gaseous MoCl2(PMe3), name: dichloro(trimethylphosphine)molybdenum; B2GP-PLYP-D3(BJ)//ωB97X-D3(BJ) (remark: not checked against measurements; a ground state's spin is unsure); adiabatic electron affinity (AEA) 0.81 eV; anion VDE 1.53 eV
two-Hf-backed O dangling-bond trap near the amorphous HfO2/single-layer MoS2 interface, 1.2 Å into the amorphous HfO2 from interface 1, Fermi level at the VBM of monolayer MoS2, against H2 molecules; r2SCAN+rVV10 (remark: one site in one model; not checked against measurements); E_f from the H-passivated site, q = 0 2.66 eV; E_f from the H-passivated site, q = -1 2.80 eV
bare Ru(0001) versus amorphous Ta2O5 with 4.7 OH per nm², initial uptake of tricarbonyl(trimethylenemethane)ruthenium with no inhibitor, precursor at 10 Pa; transition-state theory on optB88-vdW//r2SCAN+rVV10 (no better than guessing on published processes) (remark: r2SCAN+rVV10 missed its lab check on sticking probabilities; first steps on ideal surfaces, not a film's selectivity; one patch of a glass that a learned potential made; the limits are for a further step that takes 1 s or no time; the slab has a lower form; this approach missed its lab check on selectivity; uptake on Ru(0001) may be too high; uptake on Ta2O5 may be too low); log10 uptake-rate ratio, Ru(0001) over Ta2O5, at 150 °C (lower bound) 5.2; log10 uptake-rate ratio, Ru(0001) over Ta2O5, at 250 °C (lower bound) 5.1; log10 uptake-rate ratio, Ru(0001) over Ta2O5, at 350 °C (lower bound) 5.0; orders of magnitude by which uptake on Ru(0001) is faster than on Ta2O5 at 150 °C, upper limit 7.1; orders of magnitude by which uptake on Ru(0001) is faster than on Ta2O5 at 250 °C, upper limit 9.2; orders of magnitude by which uptake on Ru(0001) is faster than on Ta2O5 at 350 °C, upper limit 9.8
initially bare Cu(110), after adsorbing 8.4 N per nm², 0.72 nm² cell; r2SCAN+rVV10 (remark: a rebuilt layer, which a real surface needn't reach); initial mean Bader charge of surface Cu later bonded to 2 added N -0.01 e; final-state mean Bader charge of surface copper bonded to 2 added N 0.54 e; mean d(Cu–Cu) of intact back bonds, pre-modification, surface Cu receiving 2 added N 2.482 Å; post-modification average Cu–Cu back-bond distance (unbroken bonds) at surface Cu sites with 2 added N 2.617 Å
CH4 adsorbed on Al/Rh-terminated RhAl(110); detailed balance with unit sticking on optB88-vdW//rev-vdW-DF2 (remark: the same calculation in rev-vdW-DF2 missed its lab check on binding energies); log10 k_des (s⁻¹) at 200 °C 11.0; log10 k_des (s⁻¹) at 300 °C 11.1; log10 k_des (s⁻¹) at 400 °C 11.1
aqueous cleavage of the Si-O bond of Si(OH)-O at a bridgehead of the cage Si(OSiH2O)3SiH (a cluster model of SiO2) by HF2⁻, with 3 extra explicit water molecules and 1 M etchant, via an associative route; ωB97M-V/SMD//B3LYP-D4 (remark: this method missed its lab check; the change with temperature is unreliable); Δ‡G at 80 °C (greatest increase from the reactants or any preceding local minimum) 52.4 kJ/mol; log10 of the reaction rate per bond in 1/s from the Eyring equation at 80 °C with 1 M etchant 5.1
clean Ru(0001), O atom (bonded to C, and to 2 Ru of the surface) of intact adsorbed HCHO, adsorbed at a surface density of 0.99 × 10¹⁴ per cm²; r2SCAN on r2SCAN+rVV10 geometries; Bader atomic charge q(O) in the electronic ground state -1.01 e; final-state Bader charge of O, including the core-hole charge -0.70 e; ΔN_Bader of the adsorbate (core-hole state minus ground state, overestimates charge transfer) 0.74
amorphous SiO2 with 4.1 OH/nm², bis(ethylcyclopentadienyl)ruthenium adsorbed on a full inhibitor layer of trimethoxy(phenyl)silane (bound by SiPh(OMe)3 + H* → SiC8H11O2* + CH4O; 2.1 per nm²), 1.45 nm² periodic slab model; optB88-vdW//r2SCAN+rVV10 (remark: not checked against measurements; one patch of a glass that a learned potential made; the slab has a lower form); molecular adsorption energy (negative if bound) -0.97 eV
the gas-phase reaction TaH(OEt)4 → Ta(OEt)3 + EtOH; transition-state theory on CCSD(T)//PBE0-D3(BJ) (remark: not checked against measurements; the saddle lies below the separated products); log10(k∞/s⁻¹) at 200 °C -11.8; log10(k∞/s⁻¹) at 300 °C -7.4; log10(k∞/s⁻¹) at 400 °C -4.3
NH2/NH-terminated β-Si3N4(0001) with 6.0 NH2 nm⁻² and 6.0 NH nm⁻², N atom (in C6H19HfN4; bonded to 2 H and N; accepting an H bond from N) of the adsorbed product of the step N-Hf(NEtMe)3* + N2H4 → N-Hf(NEtMe)2(NHNH2)* + HNEtMe (earlier: Hf(NEtMe)4 binds at N-H and loses NEtMe as HNEtMe), adsorbed at a surface density of 0.67 × 10¹⁴ per cm²; r2SCAN ΔSCF on r2SCAN+rVV10 geometries (remark: its lab check passed, but had no case like this; the product may have lower forms); N 1s core-electron binding energy (CEBE) from the adsorbate-free substrate's vacuum level on a scale anchored to one measured line 403.84 eV; N 1s binding energy shift relative to the substrate peak 3.42 eV; initial-state component of the N 1s binding energy shift with respect to the substrate line 2.32 eV; ΔBE_final(N 1s) vs. substrate peak 1.10 eV
monoclinic HfO2 in P21/c, Y on Hf's site, in its lowest form at each charge; HSE06 (remark: not checked against measurements); charge-state -1 relaxation volume, Fermi level pinned to the valence band edge 7.0 Å3; trace of the relaxation volume tensor for q = -1, E_F at the CBM 6.9 Å3; ∂E^f/∂ε_biax, (001) plane, tensile ε > 0, q = -1, E_F = VBM -159 meV/%; first derivative of the defect formation energy with respect to tensile strain, [100] uniaxial stress, q = -1, Fermi level pinned at the top of the valence band -78 meV/%
scission of chemisorbed CH3OH into adsorbed CH2OH and adsorbed H on CsCl-type RuSi(110) with Ru/Si termination; rev-vdW-DF2 (remark: not checked against measurements); Δ_rE for separately adsorbed species 0.52 eV
diamond cubic Si in Fd-3m, interstitial C, charge +1, spin 1/2, about C2v symmetry, nucleus: Si with 4 Si at 2.35 to 2.36 Å, 7.02 Å from the atom with the most spin, mean of 4 alike; HSE06 (remark: the isotropic part lacks core polarization); isotropic ²⁹Si hyperfine parameter A_iso -3.50 MHz; A_dip(²⁹Si) (A∥ = A_iso + 2A_dip) -0.64 MHz
the gas-phase ion-pair formation e⁻ + Ru(C4H6)(CO)2 → Ru(C4H6)(CO)⁻ + CO⁺ + e⁻, ligand: butadiene; ωB97M-V//ωB97X-D3(BJ) (remark: not checked against measurements); thermochemical reaction threshold ΔE(0 K) 15.12 eV
HCl-mediated Si–O bond scission in the SiO2 model cluster Si(OSiH3)(OH)2-OSiH3 in water, with 3 extra water molecules treated explicitly, 1 mol L⁻¹ preassembled etchant, via an associative pathway; PBE0-D3(BJ)/SMD//B3LYP-D4 (remark: this method missed its lab check; in ωB97M-V/SMD it lies below a neighboring minimum, so is no barrier from that side); Gibbs energy change at 25 °C on going from the separated reactants to transition state 1 (Si-Cl formation accompanied by 2 H transfers) 82.7 kJ/mol
amorphous ternary oxide containing indium and zinc in a mole ratio of 1 to 3, Zn atom (neighbours O at 1.98, 2.00, 2.03 and 2.06 Å; nearest metal Zn at 2.81 Å; 2.42 Å from the defect) at interstitial H (charge +1; as a hydroxyl; nearest metals Zn at 2.4 Å, Zn at 2.4 Å, Zn at 2.4 Å, In at 2.5 Å and In at 2.7 Å); HSE06 ΔSCF on r2SCAN geometries (remark: not checked against measurements; a learned potential made the glass; without the cell's charged background, about 0.2 eV higher per unit of positive charge); ΔE_B(Zn 2p) with respect to the pristine-film Zn average 0.21 eV
the gas-phase ion-pair formation e⁻ + SnH2(thf) → SnH2⁻ + THF⁺ + e⁻, thf: tetrahydrofuran; r2SCAN-D4//ωB97X-D3(BJ) (remark: not checked against measurements); thermochemical reaction threshold ΔE(0 K) 8.33 eV
alpha-phase Al2O3 with a clean exposed (0001) plane, ordered monolayer of the thiol C11H24OS (R-SH → RS* + H*, R = 11-hydroxyundecyl, H* on a surface anion), 5.11 molecules/nm², 1 per cell; rev-vdW-DF2 (remark: not checked against measurements); reaction energy per molecule relative to the uncoated surface and gas-phase molecules (negative = favorable) -2.34 eV; monolayer formation energy per unit area from the uncoated surface and the gas (negative if favourable) -12.0 eV/nm²
added potassium atom in amorphous silicon oxycarbide with 9% C and no H, charge state +1, E_F at midgap, averaged over the lowest-energy site of each cell; PBEsol on r2SCAN geometries (remark: not checked against measurements; the glass is a bond-switching model); dissolution energy relative to bulk K -2.25 eV; incorporation energy relative to an isolated K atom -3.17 eV
boron adatom on a free-standing trigonal-prismatic (2H) WS2 monolayer; r2SCAN+rVV10 with spin–orbit coupling (remark: such values missed their lab check); (+/2+) double donor level above the valence band -0.78 eV; (+/2+) double donor level below the conduction band 2.49 eV; charge-state transition energy E(+2/+1) on the absolute vacuum scale -6.50 eV
reaction Mo((CH3)3CNH)(NH2)* + H* → Mo(NH2)* + (CH3)3CNH2* on Mo/N-terminated β-Mo2N(001); rev-vdW-DF2 (remark: this method puts whole depositions too far uphill; the program warned about an electronic state); Δ_rE for separately adsorbed species 1.09 eV
clean Rh(111), O atom (bonded to 2 H, and to Rh of the surface) of intact adsorbed H2O, adsorbed at a surface density of 1.01 × 10¹⁴ per cm²; PBEsol ΔSCF on r2SCAN+rVV10 geometries (remark: not checked against measurements); O 1s binding energy shift relative to O bonded to 2 H in gas-phase H2O, with the work function of the adsorbate-free surface added -1.61 eV
polar orthorhombic (Pca21) HfO2 with La on 3.12% of the cation sites, Al on 3.12% of the cation sites and compensating vacancies on 1.56% of the O sites, stress-free, one quasi-random Hf30LaAlO63 cell, uniform polarization reversal through the tetragonal structure; PBEsol (remark: not checked against measurements; the tetragonal structure is distorted); energy barrier to polarisation reversal, ΔE_b 49.7 meV per formula unit; ΔE(reversed − initial), same dopant site occupancy 20.9 meV per formula unit; P_s = ΔP/2 along the c axis 48.5 μC/cm²
fluorite-type NiSi2, aluminum on the nickel site; RPBE (remark: not checked against measurements); defect relaxation volume 13.2 Å3; formation energy sensitivity to equibiaxial tensile strain in the (001) plane, ∂E_form/∂ε -66 meV/%; strain derivative of the defect formation energy under uniaxial tension along [100] -19 meV/%
clean Mo(110), surface Mo atom (bonded to 10 Mo, and to Cl of the adsorbate; 0.1 Å above the adsorbate-free surface's top heavy atom; one of 3 alike) beside intact adsorbed SiCl4, adsorbed at a surface density of 0.89 × 10¹⁴ per cm²; r2SCAN on r2SCAN+rVV10 geometries (remark: at best metastable, as a reacted form is lower); Bader atomic charge q(Mo) in the electronic ground state 0.04 e; final-state Bader charge of Mo, including the core-hole charge -0.39 e
bixbyite In2O3 in Ia-3, interstitial N; r²SCAN; nearest-neighbour distance d_NN of N (neighbour: O), charge +3 1.29 Å; nearest-neighbour distance d_NN of N (neighbour: O), charge +2 1.36 Å; nearest-neighbour distance d_NN of N (neighbour: O), charge +1 1.26 Å; nearest-neighbour distance d_NN of N (neighbour: O), charge 0 1.34 Å
amorphous InGaZnO4 generated with a cooling rate of 3 K/ps, In atom (bonded to 4 O and 1 H; to 5 O without the defect; 1.35 Å from the defect) at an O vacancy holding one H (charge -1; as H on metal; the missing O was bonded to 2 In, 1 Ga and 1 Zn; nearest metals In at 1.3 Å, In at 2.1 Å, Ga at 2.3 Å, Zn at 2.7 Å and Ga at 3.4 Å); r²SCAN (remark: such values missed their lab check, which had only other elements; a learned potential made the glass; metals trap two of the electrons, and in HSE06 such forms are almost never as stable as charge +1); indium-115 quadrupolar coupling C_Q 261 MHz; asymmetry parameter η of the electric field gradient tensor 0.30
wurtzite AlN co-doped with Be (16.7% of cation sites) and Hf (16.7% of cation sites), 0 GPa, Al32Be8Hf8N48 quasirandom supercell, single configuration, one polar domain; LDA (remark: not checked against measurements); piezoelectric tensor element e33 2.64 C/m2; piezoelectric tensor element e31 -0.64 C/m2; piezoelectric tensor element e15 -0.21 C/m2; e31,f -2.03 C/m2
As in place of N at the 180° domain wall on (10-10) in wurtzite AlN, the zigzag inversion boundary IDB*, charge 0, one defect per 93 Å² of wall, wall moving held flat; PBEsol on r2SCAN+rVV10 geometries (remark: not checked against measurements); migration barrier for the domain-wall step through the defect, easier direction 3.007 eV; domain-wall step barrier through the defect, harder direction 3.064 eV; overall activation energy for the domain wall to cross the defect, easier direction 3.147 eV; overall barrier to wall passage through the defect, higher-barrier direction 3.181 eV; domain-wall motion barrier without the defect, for the same wall area 2.868 eV
Si–O bond breaking by HF2⁻(aq) in the SiF3-OB(OH)2 cluster model of borosilicate glass, 3 additional explicit water molecules, 1 M etchant, associative pathway, not the lowest path found; ωB97M-V/C-PCM//B3LYP-D4 (remark: this method missed its lab check; rough, as a constrained structure stands in for a saddle); Δ‡G at 25 °C (greatest increase from the reactants or any preceding local minimum) 19.3 kJ/mol
anatase-phase TiO2 in which zirconium replaces 4 of the titanium atoms in 8 formula units, single quasirandom configuration, fully relaxed at zero pressure; HSE06 on r2SCAN+rVV10 geometries (remark: the same calculation in r2SCAN+rVV10 missed its lab check; these methods wrongly put other TiO2 phases below rutile); total-energy difference (this phase minus rutile) -102.1 meV per formula unit
surface decomposition of SiF3CH3* to SiF2CH3* + F* on the Si termination of tetragonal-phase WSi2(112); rev-vdW-DF2 (remark: not checked against measurements); Δ_rE for separately adsorbed species -0.83 eV